First-principles data

oxygen interstitial close to the amorphous Al2O3/amorphous InGa3Zn2O8 interface, 0.8 Å deep in a-InGa3Zn2O8 from interface 1, 1 O + 1 Zn bonded in charge state +1, 1 Al + 1 Ga + 1 Zn bonded in charge state -2 | HISS (remark: one site in one model; the same calculation in HSE06 missed its lab check) | transition level above valence band of amorphous InGa3Zn2O8 (+1/0) 2.34 eV
oxygen interstitial close to the amorphous HfO2/amorphous InGa3Zn2O8 interface, site 2.5 Å deep on the a-HfO2 side of interface 1, coordination 2 Hf + 1 O for q = +2, 3 Hf + 1 Zn for q = -2 | HSE (remark: one site in one model; a metastable level; includes a wider rearrangement of the stack; the defect moves or rebonds away from this site; this method missed its lab check) | transition level above valence band of amorphous InGa3Zn2O8 (-1/-2) 2.03 eV | transition level below conduction band of amorphous InGa3Zn2O8 (-1/-2) 0.83 eV | transition level above valence band of amorphous HfO2 (-1/-2) 1.49 eV | transition level below conduction band of amorphous HfO2 (-1/-2) 4.07 eV